Calculated properties

Q: What does PBE0-D3(BJ)/SMD//B3LYP-D4 with 12 explicit outer waters give for the aqueous equilibrium [PtCl(OH)5]²⁻ + Cl⁻ + H⁺ ⇌ [PtCl2(OH)4]²⁻ + H2O (remark: not checked against measurements, and ωB97M-V/SMD's mean absolute error on binding constants is 1.8 log units)?
A: The log10(K_eq) at T = 25 °C is 4.5.

Q: What does ωB97M-V/C-PCM//B3LYP-D4 with no outer waters give for the substitution step from [SiF(OH)3] + HF to [SiF2(OH)2] + H2O in water (remark: not checked against measurements, and ωB97M-V/SMD's mean absolute error on binding constants is 8.1 log units)?
A: The log10(K_eq) at T = 25 °C is 4.2.

Q: What does PBE0-D3(BJ)/SMD//B3LYP-D4 with no outer waters give for [RuO(H2O)5]²⁺(aq) + HF(aq) ⇌ [RuF(OH)(H2O)4]²⁺(aq) + H2O (remark: not checked against measurements, and ωB97M-V/SMD's mean absolute error on binding constants is 8.1 log units)?
A: The log10(K_eq) at T = 25 °C is -1.7.

Task: estimate the PBE0-D3(BJ)/SMD//B3LYP-D4 with 12 explicit outer waters result for the solution equilibrium [Hf(HO2)(O2)(OH)3(H2O)]^2- + H2O2 <=> [Hf(HO2)2(O2)(OH)2]^2- + 2 H2O with water as the solvent (ligand, in any protonation state: peroxide) (remark: not checked against measurements, and ωB97M-V/SMD's mean absolute error on binding constants is 1.8 log units).
Answer: log10(K_eq) at T = 25 °C 3.9

Q: What does ωB97M-V/SMD//B3LYP-D4 with 12 explicit outer waters plus a DLPNO-CCSD(T) correction found without them give for the reaction of [Ge(C2H4NO2)(OH)3(H2O)] with C2H5NO2 in water to give [Ge(C2H4NO2)2(OH)2] and 2 H2O (ligand, in any protonation state: glycinate) (remark: not checked against measurements, and ωB97M-V/SMD's mean absolute error on binding constants is 1.8 log units)?
A: The log10(K_eq) at T = 25 °C is 3.6.

Task: estimate the ωB97M-V/C-PCM//B3LYP-D4 with no outer waters result for the aqueous equilibrium [HfF3(OH)3]²⁻ + HF ⇌ [HfF4(OH)2]²⁻ + H2O (remark: not checked against measurements, and ωB97M-V/SMD's mean absolute error on binding constants is 8.1 log units).
Answer: log10(K_eq) at T = 25 °C 14.4

Task: estimate the ωB97M-V/SMD//B3LYP-D4 with 12 explicit outer waters result for the reaction [Si(C2H3O2)(OH)3] + C2H4O2 ⇌ [Si(C2H3O2)2(OH)2(H2O)] in aqueous solution (ligand, in any protonation state: acetate) (remark: not checked against measurements, and ωB97M-V/SMD's mean absolute error on binding constants is 1.8 log units).
Answer: log10(K_eq) at T = 25 °C -8.2 and standard-state reaction Gibbs free energy (25 °C) 46.9 kJ mol⁻¹

Q: What does PBE0-D3(BJ)/SMD//B3LYP-D4 with 12 explicit outer waters give for the reaction [VO(OH)3] + C2H2O4 ⇌ [VO(C2O4)(OH)(H2O)2] in aqueous solution (ligand, in any protonation state: oxalate) (remark: not checked against measurements, and ωB97M-V/SMD's mean absolute error on binding constants is 1.8 log units)?
A: The log10(K_eq) at T = 25 °C is 2.6.